Computed values

compound	space group	theory	result
CrNiIr2	I4/mmm, no. 139	r2SCAN meta-GGA	states at Fermi level with spin-orbit coupling 0.95 per eV per atom; cohesive energy with spin-orbit coupling 5.32 eV/atom
CaPt4Ga2	P42/mnm, no. 136	r2SCAN meta-GGA	states at Fermi level with spin-orbit coupling 0.39 per eV per atom
Ta4InGaC2	P-6m2, no. 187	r2SCAN meta-GGA	states at Fermi level with spin-orbit coupling 0.43 per eV per atom
La6SbTe3S2	C2/m, no. 12	r2SCAN+rVV10	states at Fermi level with spin-orbit coupling 0.48 per eV per atom
La2AgAu4Al3	P-4m2, no. 115	r2SCAN meta-GGA	states at Fermi level with spin-orbit coupling 0.53 per eV per atom
Ir3Zn	I4/mmm, no. 139	r2SCAN meta-GGA	states at Fermi level with spin-orbit coupling 0.53 per eV per atom; cohesive energy with spin-orbit coupling 5.24 eV/atom
NbRu2Au	P4/mmm, no. 123	r2SCAN meta-GGA	states at Fermi level with spin-orbit coupling 0.52 per eV per atom
Ni3Sn	P63/mmc, no. 194	r2SCAN meta-GGA	states at Fermi level with spin-orbit coupling 0.51 per eV per atom
Sr2Au3GaGe4	P-4m2, no. 115	r2SCAN meta-GGA	states at Fermi level with spin-orbit coupling 0.24 per eV per atom
Zn2PbAs2	P-3m1, no. 164	r2SCAN meta-GGA	states at Fermi level with spin-orbit coupling 0.09 per eV per atom
Ag2MgGaTe4	I-4, no. 82	r2SCAN+rVV10	states at Fermi level with spin-orbit coupling 0.62 per eV per atom
La2PtAuZn4	Amm2, no. 38	r2SCAN meta-GGA	states at Fermi level with spin-orbit coupling 0.50 per eV per atom
RhPd3Sn2	Pmc21, no. 26	r2SCAN meta-GGA	states at Fermi level with spin-orbit coupling 0.25 per eV per atom
CaPt2	P63/mmc, no. 194	r2SCAN meta-GGA	states at Fermi level with spin-orbit coupling 0.48 per eV per atom; cohesive energy with spin-orbit coupling 5.06 eV/atom
Hf4AuInC2	P-6m2	r2SCAN meta-GGA	states at Fermi level with spin-orbit coupling 0.59 per eV per atom
FeRhIr2	Pmm2, no. 25	r2SCAN meta-GGA	states at Fermi level with spin-orbit coupling 0.93 per eV per atom; cohesive energy with spin-orbit coupling 5.74 eV/atom